Calculated properties

Crystal; Symmetry; Case; Method; Remark; Result
V_O–F complex near the a-SiO2/a-InGaZnO4 interface, model 2; -; 5.7 Å from interface 1 on the amorphous SiO2 side; TASK; "one site in one model; shallow levels aren't counted"; thermodynamically stable charge state for all Fermi levels in the gap of amorphous InGaZnO4 1 e
Pt2Si (diplatinum silicide); I4/mmm; platinum on the silicon site; RPBE + dilute-defect thermodynamics with r2SCAN vibrations; not checked against measurements; "log₁₀ of the thermal-equilibrium defect concentration per lattice site at 400 °C at exact stoichiometry -18.2; log10 c_eq (per lattice site) at 400 °C, Pt-rich by 0.2 at.% -9.3; log10 c_eq (per lattice site) at 400 °C, Si-rich by 0.2 at.% -34.1"